1. hexagonal gallium nitride, Li replacing Ga paired with S replacing N (Li_Ga–S_N), charge +1, spin 1, about Cs symmetry: r²SCAN on HSE06 geometries total spin population on the Ga atoms -0.03 electrons, total spin population on the Li atoms 0.05 electrons, total spin population on the N atoms 1.89 electrons, total spin population on the S atoms 0.09 electrons
2. zinc-blende gallium phosphide, Sb replacing Ga (Sb_Ga), charge -1, spin 1/2, about C3v symmetry: HSE06 total spin population on the Ga atoms 0.20 electrons, total spin population on the P atoms 0.47 electrons, total spin population on the Sb atoms 0.34 electrons
3. monoclinic gallium oxide, N replacing O paired with S replacing O (N_O–S_O), charge 0, spin 1/2, on the O site with 3 Ga at a mean 1.91 Å and the O site with 3 Ga at a mean 1.87 Å, about C1 symmetry: PBEsol on HSE06 geometries (remark: this charge is never the stable one) total spin population on the Ga atoms 0.00 electrons, total spin population on the N atoms 0.77 electrons, total spin population on the O atoms 0.20 electrons, total spin population on the S atoms 0.04 electrons